Simulation summary

Calculations on tetragonal Pt4Cu3Si (I4/mmm) with DFT-r2SCAN yield a ħω_p of 6.15 eV, a root-mean-square Fermi velocity of 7.74 ×10⁵ m/s, an interconnect figure of merit ρλ of 10.5 ×10⁻¹⁶ Ω m², a minimum plasma energy ħω_p of 5.53 eV, a maximum plasma energy ħω_p of 7.23 eV and a resistivity–mean free path product along the best axis of 7.84 ×10⁻¹⁶ Ω m².
With DFT-r2SCAN, we obtain for ZrNb4Ru5 (P4/mmm) a ħω_p of 4.71 eV, a root-mean-square Fermi velocity of 3.60 ×10⁵ m/s, an interconnect figure of merit ρλ of 8.98 ×10⁻¹⁶ Ω m², a minimum plasma energy ħω_p of 3.88 eV, a maximum plasma energy ħω_p of 5.08 eV and a resistivity–mean free path product along the best axis of 7.57 ×10⁻¹⁶ Ω m².
With DFT-r2SCAN, we obtain for orthorhombic Ti4AgIn (Cmmm) a ħω_p of 3.24 eV, a root-mean-square Fermi velocity of 3.45 ×10⁵ m/s, an interconnect figure of merit ρλ of 18.7 ×10⁻¹⁶ Ω m², a minimum plasma energy ħω_p of 3.17 eV, a maximum plasma energy ħω_p of 3.30 eV and a resistivity–mean free path product along the best axis of 16.6 ×10⁻¹⁶ Ω m².
Calculations on Ca2Pd6Ge (R-3m) with DFT-r2SCAN yield a ħω_p of 3.57 eV, a root-mean-square Fermi velocity of 6.14 ×10⁵ m/s, an interconnect figure of merit ρλ of 25.7 ×10⁻¹⁶ Ω m², a minimum plasma energy ħω_p of 3.44 eV, a maximum plasma energy ħω_p of 3.81 eV and a resistivity–mean free path product along the best axis of 23.6 ×10⁻¹⁶ Ω m².
With DFT-r2SCAN, we obtain for orthorhombic YPd4As2 (Cmmm) a ħω_p of 4.48 eV, a root-mean-square Fermi velocity of 5.95 ×10⁵ m/s, an interconnect figure of merit ρλ of 15.4 ×10⁻¹⁶ Ω m², a minimum plasma energy ħω_p of 4.41 eV, a maximum plasma energy ħω_p of 4.63 eV and a resistivity–mean free path product along the best axis of 13.9 ×10⁻¹⁶ Ω m².
With r²SCAN+rVV10, we obtain for monoclinic CrSb2Se4 (C2/m) a ħω_p of 1.51 eV, a root-mean-square Fermi velocity of 3.43 ×10⁵ m/s, an interconnect figure of merit ρλ of 78.5 ×10⁻¹⁶ Ω m², a minimum plasma energy ħω_p of 0.94 eV, a maximum plasma energy ħω_p of 1.87 eV and a resistivity–mean free path product along the best axis of 56.1 ×10⁻¹⁶ Ω m².
With DFT-r2SCAN, we obtain for tetragonal Co2RuGa3 (P4/mmm) a ħω_p of 3.84 eV, a root-mean-square Fermi velocity of 4.87 ×10⁵ m/s, an interconnect figure of merit ρλ of 17.4 ×10⁻¹⁶ Ω m², a minimum plasma energy ħω_p of 3.55 eV, a maximum plasma energy ħω_p of 3.98 eV and a resistivity–mean free path product along the best axis of 16.0 ×10⁻¹⁶ Ω m².
Calculations on monoclinic HfZr5N6 (C2/m) with DFT-r2SCAN yield a ħω_p of 7.62 eV, a root-mean-square Fermi velocity of 9.18 ×10⁵ m/s, an interconnect figure of merit ρλ of 8.11 ×10⁻¹⁶ Ω m², a minimum plasma energy ħω_p of 7.43 eV, a maximum plasma energy ħω_p of 7.82 eV and a resistivity–mean free path product along the best axis of 7.71 ×10⁻¹⁶ Ω m².
Calculations on Ca3Zn9Ge2 (Immm) with DFT-r2SCAN yield a ħω_p of 4.53 eV, a root-mean-square Fermi velocity of 6.31 ×10⁵ m/s, an interconnect figure of merit ρλ of 16.1 ×10⁻¹⁶ Ω m², a minimum plasma energy ħω_p of 3.85 eV, a maximum plasma energy ħω_p of 5.52 eV and a resistivity–mean free path product along the best axis of 11.2 ×10⁻¹⁶ Ω m².
Calculations on orthorhombic V3ZnC (Cmcm) with DFT-r2SCAN yield a ħω_p of 2.30 eV, a root-mean-square Fermi velocity of 1.92 ×10⁵ m/s, an interconnect figure of merit ρλ of 19.3 ×10⁻¹⁶ Ω m², a minimum plasma energy ħω_p of 1.51 eV, a maximum plasma energy ħω_p of 3.13 eV and a resistivity–mean free path product along the best axis of 11.2 ×10⁻¹⁶ Ω m².
With DFT-r2SCAN, we obtain for Ni2CuB2 (P4/mbm) a ħω_p of 4.86 eV, a root-mean-square Fermi velocity of 4.97 ×10⁵ m/s, an interconnect figure of merit ρλ of 10.7 ×10⁻¹⁶ Ω m², a minimum plasma energy ħω_p of 4.19 eV, a maximum plasma energy ħω_p of 5.98 eV and a resistivity–mean free path product along the best axis of 7.12 ×10⁻¹⁶ Ω m².
Calculations on cubic Ca3Pd20Si6 (Fm-3m) with DFT-r2SCAN yield a ħω_p of 3.11 eV, a root-mean-square Fermi velocity of 3.90 ×10⁵ m/s and an interconnect figure of merit ρλ of 21.1 ×10⁻¹⁶ Ω m².